At the transition-state theory on optB88-vdW//r2SCAN+rVV10 (no better than guessing on published processes) level, the initial uptake of MoCl5 with no inhibitor on bare Mo(110) versus dried amorphous SiO2, with strained, exposed Si and 1.4 free OH per nm² (precursor gas at 10 Pa) (remark: r2SCAN+rVV10 missed its lab check on sticking probabilities; first steps on ideal surfaces, not a film's selectivity; one patch of a glass that a learned potential made; the slab has a lower form; this approach missed its lab check on selectivity; uptake on Mo(110) may be too high; uptake on dried SiO2 may be too high) shows a log10 of the uptake rate on Mo(110) over that on dried SiO2 (250 °C) of 0.0, a log10 of the uptake rate on Mo(110) over that on dried SiO2 (400 °C) of 0.0 and a log10 of the uptake rate on Mo(110) over that on dried SiO2 (550 °C) of 0.2.